TbAuIn (space group P6$_3$mc, hexagonal) by r2SCAN -> shear modulus 32 GPa, Young's modulus 85 GPa
MnV$_3$(OH)$_{12}$ (space group P1, triclinic) by r2SCAN+U+rVV10 -> density 3.26 g/cm³, energy above competing phases 35 meV/atom
Ba$_3$In$_2$P$_4$ (space group C2/c, monoclinic) by HSE06 -> net magnetic moment 0.00 μB/atom
CaSiAs$_2$ (space group I$\bar{4}$2d, tetragonal) by HSE06 -> calculated least direct gap 2.00 eV